* NaCuZrSe3 [Pnma]: hybrid DFT (HSE06) cell volume per atom 22.7 Å^3/atom
* hexagonal NO2 [P6_3mc]: r²SCAN+D4 magnetization M 0.00 μ_B/atom
* rhombohedral RuRh3As12 [R-3]: PBEsol, Reuss's bound at 300 K PBEsol Reuss bulk modulus KR at room temperature 128 GPa
* orthorhombic YRu2B2 [Fddd]: r²SCAN, quasi-harmonic to first order average linear CTE at room temperature (r2SCAN) 5.2 ppm/K, average linear thermal expansion coefficient from 300 to 1000 K calculated with r2SCAN 6.3 ppm/K, r2SCAN-calculated mean Grüneisen constant at room temperature 1.25, (∂P/∂T)_V at room temperature (r2SCAN) 2.93 MPa/K
* orthorhombic Na2Pd2O3 [Imm2]: DFT (r2SCAN) crystal density 4.97 g/cc, E_compound − E_competing phases 146 meV atom⁻¹, E_coh 3.63 eV/atom
* monoclinic MgCd2TeO6 [P2_1/c]: hybrid DFT (HSE06) computed bandgap 3.35 eV
* rhombohedral Tl3(TeO3)F [R3m]: hybrid DFT (HSE06) computed bandgap 2.52 eV
* orthorhombic Y2TiO5 [Pnma]: hybrid DFT (HSE06) E_f -3.60 eV/atom
* monoclinic In2SeS [C2]: r²SCAN+rVV10 E_f -0.65 eV/atom
* cubic ThNi4Ge12 [Im-3]: DFT (r2SCAN) computed bandgap 0.00 eV
* orthorhombic WReP [Pnma]: DFT (r2SCAN) cell volume per atom 14.0 Å^3/atom
* rhombohedral CdSbSe2I [R3m]: DFT (r2SCAN) cell volume per atom 30.0 Å^3/atom
* tetragonal ZrSiTe [P4/nmm]: r²SCAN+rVV10 crystal density 6.11 g/cc, E_compound − E_competing phases -44 meV atom⁻¹, E_coh 5.33 eV/atom, DOS at the Fermi level 0.22 per eV per atom [experiment: density 6.309 g/cm³ (tetragonal, X-ray density from lattice parameters)]
* trigonal BaSrNH [P3m1]: r²SCAN+rVV10 crystal density 4.76 g/cc, E_coh 3.57 eV/atom
* cubic ScRhBi [F-43m]: DFT (r2SCAN) cell volume per atom 21.9 Å^3/atom
* hexagonal Sm3AgSnS7 [P6_3]: DFT (r2SCAN) (remark: without LO-TO splitting) highest Γ-point phonon frequency 390 1/cm
* NbVO5 [Cmcm]: hybrid DFT (HSE06) computed bandgap 3.37 eV
* tetragonal La3YSb2 [P-4m2]: DFT (r2SCAN) (remark: the magnetic order is undecided) magnetization M 0.04 μ_B/atom
* trigonal SrCaLaH7 [P3m1]: DFT (r2SCAN) cell volume per atom 13.4 Å^3/atom
* trigonal Ge2TeI2 [P-3m1]: r²SCAN+rVV10 magnetization M 0.00 μ_B/atom
* Cs2TeSeS [Cm]: DFT (r2SCAN) magnetization M 0.00 μ_B/atom
* cubic ZnTiF6 [Fm-3m]: DFT (r2SCAN) cell volume per atom 14.6 Å^3/atom
* cubic Ca(OH)F [P2_13]: DFT (r2SCAN) cell volume per atom 11.5 Å^3/atom
* Tl9Te7 [I4/m]: r²SCAN+rVV10 magnetization M 0.00 μ_B/atom
* Zr4P3Te [P-6m2]: DFT (PBEsol) computed bandgap 0.00 eV
* monoclinic Na2ZnGeS4 [C2]: DFT (PBEsol) magnetization M 0.00 μ_B/atom
* CsICl2 [Pnma]: r²SCAN+rVV10 computed minimum direct band gap 2.78 eV
* tetragonal TaNb2Pd2 [I4/mmm]: DFT (r2SCAN) magnetization M 0.00 μ_B/atom
* Ca2HfNF5 [Imm2]: DFT (r2SCAN) magnetization M 0.00 μ_B/atom
* orthorhombic TiOF [Pmn2_1]: DFT (r2SCAN) maximum on-site magnetic moment 0.67 μB, volume magnetization μ0M 0.34 T, lowest energy among non-FM spin configurations, referenced to FM 1 meV per magnetic atom
* tetragonal SrGa2I4 [I4/mmm]: r²SCAN+rVV10 E_f -0.96 eV/atom
* KNaNb2O6 [R3]: a switching path (energies and Berry phases in r²SCAN+rVV10) intrinsic coercive electric field Ec 2.9 MV/cm